We ran PBEsol on rescaled r2SCAN geometries on a freestanding 0.78-nm-thick (110)-oriented thin film of tantalum(III) nitride (TaN) in Fm-3m (thickness of 5 atomic planes) (remark: this method missed its lab check on elements' work functions) and found that its electron work function is 4.14 eV.

When one Hf atom on a free-standing graphene membrane with a F-terminated nanopore made by removing one six-membered ring, with 6 rim atoms bearing one F each (adsorption site, 72-atom periodic sheet) is calculated with r2SCAN+rVV10, the work function on the side with the atom is 3.85 eV.

We ran rev-vdW-DF2 on an adlayer of cod on Ir(100) (1.86 nm² cell, cod: 1,5-cyclooctadiene) and found that its work function Φ at 0.5 nm⁻² is 5.07 eV, its Bader net charge per adsorbed species (mean) at 0.5/nm² is -0.09 e, its work function Φ at 1.1 nm⁻² is 4.56 eV, its Bader net charge per adsorbed species (mean) at 1.1/nm² is -0.16 e, its work function Φ at 1.6 nm⁻² is 4.22 eV and its Bader net charge per adsorbed species (mean) at 1.6/nm² is -0.23 e.

We ran r2SCAN+rVV10 on TiSi$_{2}$(C54)(001), rearranged from the bare surface, at 0.6 adsorbed N per nm² (periodic surface cell, 1.57 nm² in area) (remark: a rebuilt layer, which a real surface needn't reach) and found that its E$_{vac}$ − E$_{F}$ is 4.54 eV and its work-function difference, modified minus unmodified surface is 0.04 eV.

We ran RPBE//r2SCAN+rVV10 on initially bare CoSi2(111), ending in a Si-Co-Si trilayer, after adsorbing 12.8 O per nm² (1.10 nm² cell) (remark: a rebuilt layer, which a real surface needn't reach) and found that its E$_{vac}$ − E$_{F}$ is 4.84 eV and its work-function difference, modified minus unmodified surface is -0.20 eV.

When SiH(ads) on Ti$_{5}$Si$_{3}$(0001), mixed Si–Ti termination (slab area 1.44 × 10⁻¹⁴ cm² per cell) is calculated with rev-vdW-DF2, the work function Φ at 2.8 nm⁻² is 4.64 eV, the work function Φ at 6.9 nm⁻² is 4.45 eV, the work function Φ at 8.3 nm⁻² is 4.48 eV, the Bader net charge per adsorbed species (mean) at 8.3/nm² is -0.29 e, the work function Φ at 11.1 nm⁻² is 4.52 eV and the Bader net charge per adsorbed species (mean) at 11.1/nm² is -0.23 e.

We ran RPBE on rescaled r2SCAN geometries on a freestanding 1.1-nm-thick (100)-oriented thin film of copper dialuminide (CuAl$_{2}$) in I4/mcm (11 atomic planes, both surfaces truncated at the Al plane 1.09 Å above the next Al plane, ordered array of 3.5 F adatoms per nm² on the upper surface) (remark: this method missed its lab check on elements' work functions; partly reconstructed from the ideal cut) and found that its average work function of the top and bottom surfaces is 4.81 eV.

We ran PBEsol on rescaled r2SCAN geometries on an unsupported Ø 0.92 nm nanowire with [10-10] axial orientation, made of Al-Ir compound Al$_{3}$Ir in P6$_{3}$/mmc (modeled as a periodic Al$_{24}$Ir$_{8}$ cell of 32 atoms) (remark: this method missed its lab check on elements' work functions; partly reconstructed from the ideal cut) and found that its electron work function is 4.28 eV.